{"compound": "FeRuSi", "space_group": "Cmcm", "method": "WC", "remark": "doubtful: it includes the strain energy of another functional's geometry", "energy of formation [eV per atom]": -0.39}
{"compound": "Nb5WC3", "space_group": "P3m1", "system": "Cr substituting for W, 1 in 4", "method": "hybrid DFT (HSE06)", "substitution energy [eV]": 1.65}